{"compound": "gaseous NbMe2", "system": "name: dimethylniobium", "method": "r²SCAN-D4//ωB97X-D3(BJ)", "remark": "not checked against measurements; a ground state's spin is unsure", "adiabatic electron affinity [eV]": 0.70, "anion vertical detachment energy [eV]": 0.87}
{"compound": "isolated slab with 8 metal-atom layers built from bulk ferroelectric Pca21 Hf₀.₅Zr₀.₅O₂ in the (101) orientation", "system": "polar axis c, Hf and Zr in alternate planes, at -3% biaxial strain, bare, faces named by its polarization as cut", "method": "r²SCAN+rVV10", "remark": "this method missed its lab check; the film left that phase as it relaxed, and what it became depends on the search", "change from the bulk in the spacing between cation layers 1 and 2 (counted from the polarization's positive face) [%]": -7.4, "change from the bulk in the spacing between cation layers 2 and 3 (counted from the polarization's positive face) [%]": 7.8, "change from the bulk in the spacing between cation layers 3 and 4 (counted from the polarization's positive face) [%]": 8.0, "change from the bulk in the spacing between cation layers 4 and 5 (counted from the polarization's positive face) [%]": 5.1, "change from the bulk in the spacing between cation layers 5 and 6 (counted from the polarization's positive face) [%]": 9.0, "change from the bulk in the spacing between cation layers 6 and 7 (counted from the polarization's positive face) [%]": 7.3}
{"compound": "Ru (0001), bare", "system": "(1-ethyl-1,4-cyclohexadiene)(ethylbenzene)ruthenium adsorbed on a full inhibitor layer of aniline (bound by aniline → C6H6N* + ½ H2; 1.9 per nm²), less one molecule per cell,, 1.57 nm² cell", "method": "r²SCAN+rVV10", "remark": "not checked against measurements", "molecular adsorption energy (negative if bound) [eV]": -3.04}
{"compound": "H-terminated Si₀.₅Ge₀.₅(100)-(2×1) (one H per dimer atom)", "system": "reaction Ge-H* + SiH4 → Ge-SiH3* + H2, 1.22 nm² cell", "method": "HSE06-D3(BJ)//r²SCAN+rVV10", "remark": "not checked against measurements; one random arrangement of the alloy", "reaction energy (from the separated reactants to the adsorbed products) [eV]": -0.43, "reaction energy (from the separated reactants to the separated products) [eV]": -0.39, "desorption energy of the gaseous product [eV]": 0.05}
{"compound": "Cu (111), bare", "system": "bis(cyclopentadienyl)ruthenium adsorbed on a full inhibitor layer of aniline (bound by aniline → C6H6N* + ½ H2; 5.4 per nm²), less one molecule per cell,, 1.48 nm² cell, gas at 10 Pa", "method": "transition-state theory on r²SCAN+rVV10", "remark": "not checked against measurements; with estimated vibrations", "log10 of the equilibrium fractional coverage by the intact molecule, ignoring reactions (250 °C)": -7.4}
{"compound": "α-alumina", "space_group": "#167", "system": "nearest-neighbor Hᵢ–N_O pair, charge 0, C1 symmetry, local vibrational mode: the 2nd highest of 3, a bend or wag of H across its bond to N", "method": "r2SCAN meta-GGA", "harmonic wavenumber [cm-1]": 1257, "harmonic wavenumber (D in place of the defect's H) [cm-1]": 919}
{"compound": "gas-phase dissociative electron attachment e⁻ + TaMe3 → TaMe2 + CH3⁻", "method": "PBE0-D3(BJ)//ωB97X-D3(BJ)", "remark": "not checked against measurements; a ground state's spin is unsure", "thermochemical threshold energy at 0 K [eV]": 3.18}
{"compound": "C", "space_group": "Fd-3m", "system": "interstitial Mo", "method": "HSE06 hybrid DFT", "distance from the Mo atom to its nearest neighbour, C (charge +1) [Å]": 1.82, "distance from the Mo atom to its nearest neighbour, C (charge 0) [Å]": 1.73, "distance from the Mo atom to its nearest neighbour, C (charge -1) [Å]": 1.73}
{"compound": "amorphous Al₂SiO₅ network", "system": "one He atom", "method": "PBE0-D3(BJ) on r²SCAN+rVV10 geometries", "remark": "not checked against measurements; a learned potential made the glass; in some cells counted from a lower form of the glass", "solution energy at the lowest site (from the free gas, negative if bound, median over 5 cells) [eV]": 0.02}
{"compound": "isolated slab with 2 metal-atom layers built from bulk ferroelectric Pca21 ZrO₂ in the (010) orientation", "system": "polar axis c, with 2 H2O taken up on each face per 27 Å² cell", "method": "r²SCAN+rVV10", "remark": "not checked against measurements", "surface stress along the cell's 5.08 Å edge (positive if tensile) [N/m]": -0.76, "surface stress perpendicular to the cell's 5.08 Å edge (positive if tensile) [N/m]": -1.58, "magnitude of the shear surface stress along the cell's 5.08 Å edge [N/m]": 0.00}
{"compound": "isolated neutral Ba–Hg atom pair", "system": "lowest electronic state found, the interaction energy over the bare nuclei's repulsion", "method": "scalar-relativistic r²SCAN", "remark": "not checked against measurements", "screening function (2.6 Å apart)": 3.94e-05, "screening function (2.8 Å apart)": 1.74e-05, "screening function (3 Å apart)": 6.49e-06, "screening function (3.25 Å apart)": 7.08e-07, "screening function (3.5 Å apart)": -5.53e-06}
{"compound": "gas-phase dissociation AsH2Me → AsH2 + CH3", "method": "CCSD(T)//ωB97X-D3(BJ)", "remark": "not checked against measurements", "bond dissociation energy at 0 K [eV]": 2.62}
{"compound": "the gas-phase dissociative ionization e⁻ + TiF4(OMe2) → TiF3(OMe2) + F⁺ + 2 e⁻", "method": "ωB97M-V//ωB97X-D3(BJ)", "remark": "not checked against measurements", "thermochemical threshold energy at 0 K [eV]": 22.73}
{"compound": "gas-phase dissociative ionization e⁻ + Ir(hfac) → Ir + hfac⁺ (rearranged) + 2 e⁻", "system": "hfac: hexafluoroacetylacetonato", "method": "B2GP-PLYP-D3(BJ)//ωB97X-D3(BJ)", "remark": "not checked against measurements; includes a large, rough spin-orbit shift", "thermochemical threshold energy at 0 K [eV]": 13.70}
{"compound": "pristine Cu(111) compared to a-SiO₂ with a surface OH density of 4.1 per nm²", "system": "initial uptake of WCl5 with no inhibitor, precursor at 10 Pa", "method": "transition-state theory on rev-vdW-DF2//r²SCAN+rVV10 (no better than guessing on published processes)", "remark": "this method missed its lab check on sticking probabilities; first steps on ideal surfaces, not a film's selectivity; one patch of a glass that a learned potential made; the limits are for a further step that takes 1 s or no time; the slab has a lower form; this approach missed its lab check on selectivity; uptake on Cu(111) may be too high", "lower limit of log10 of the uptake rate on Cu(111) over that on SiO2 (400 °C)": -0.2, "lower limit of log10 of the uptake rate on Cu(111) over that on SiO2 (550 °C)": -2.5, "upper limit of log10 of the uptake rate on Cu(111) over that on SiO2 (400 °C)": 2.0, "upper limit of log10 of the uptake rate on Cu(111) over that on SiO2 (550 °C)": 2.3}
{"compound": "Pd4 cluster adsorbed on the clean (1̄11) surface of monoclinic HfO₂", "system": "unreacted with the surface", "method": "HSE06+D3(BJ)//r²SCAN+rVV10", "remark": "the same calculation in r2SCAN+rVV10 missed its lab check", "energy of the heaped or upright form less the flat-lying form [eV]": -0.37}
{"compound": "electron-induced dipolar dissociation of gaseous CoO(OH)₂ into O⁻ and Co(OH)₂⁺", "method": "r²SCAN-D4//ωB97X-D3(BJ)", "remark": "not checked against measurements", "thermochemical threshold energy at 0 K [eV]": 10.85}
{"compound": "Ag", "space_group": "Fm-3m", "system": "adsorbed atomic S on the (111) surface, unreconstructed, with the A step (close-packed, with a square microfacet), on the vicinal (557) surface with terraces 14.1 Å wide, one S per 8.6 Å of step, with S at the step, in an hcp hollow, bonded to 2 Ag of the step's edge and 1 Ag of the terrace", "method": "DFT (PBEsol)", "height above the unrelaxed step edge [Å]": 1.64, "offset from the unrelaxed step edge towards the lower terrace [Å]": -0.75, "shortest S-Ag distance [Å]": 2.39}
{"compound": "the reactant complex of the gas-phase oxidative addition WCp2 + SiH2Cl2 → WH(SiHCl2)Cp2", "system": "triplet", "method": "r²SCAN-D4//ωB97X-D3(BJ)", "remark": "not checked against measurements; strong spin-orbit coupling is left out", "enthalpy at 298 K relative to the separated reactants [kJ/mol]": -11.1}
{"compound": "2×1-reconstructed Si(100) slab with both atoms of every dimer singly H-terminated", "system": "surface Si atom (bonded to 2 Si, and to 2 F of the adsorbate; level with the adsorbate-free surface's top heavy atom) beside reacted SF6 (split into F4S (with no bond to the surface) and 2 × F (on Si)), coverage 0.85 per nm²", "method": "r²SCAN on r²SCAN+rVV10 geometries", "remark": "other products may be lower", "Bader charge of Si (ground state) [e]": 1.42, "Bader charge of Si (with the core hole, counting its charge) [e]": 0.85}
{"compound": "amorphous SiO₂ with 4.1 OH/nm²", "system": "tris(acetylacetonato)ruthenium adsorbed on a full inhibitor layer of acetic acid (bound by AcOH + OH* → C2H3O2* + H2O; 3.4 per nm²), less one molecule per cell,, 1.45 nm² cell", "method": "r²SCAN+rVV10", "remark": "not checked against measurements; crowded by its periodic images; one patch of a glass that a learned potential made; the slab has a lower form", "molecular adsorption energy (negative if bound) [eV]": -1.21}
{"compound": "O on N's site in a stack of monoclinic ZrO2(010) between TiN(001) electrodes with 5.5 more O per nm²", "system": "in the electrode's outer plane at interface 1, at a site bonded to 5 Ti, 9.2×10¹³ per cm²", "method": "DFT (PBEsol)", "remark": "one site in one model", "Bader charge of the O atom [e]": -1.30}
{"compound": "N on O's site in amorphous InGaZnO4 (cooled at 3 K/ps)", "system": "at an O site originally bonded to Ga at 1.85 Å, Zn at 1.97 Å, Zn at 2.14 Å, In at 2.21 Å", "method": "r2SCAN meta-GGA", "remark": "a learned potential made the glass; not checked against measurements, and a related check on crystals missed; one site in one model; includes a lasting rearrangement of the glass", "transition level above valence band (+1/-1) [eV]": 0.54}
{"compound": "an isolated pair of neutral Cd and Cs atoms", "system": "lowest electronic state found, head-on collision, by centre-of-mass energy", "method": "scalar-relativistic r²SCAN", "remark": "not checked against measurements", "distance of closest approach (at 1000 eV) [Å]": 0.735, "distance of closest approach (at 3000 eV) [Å]": 0.529}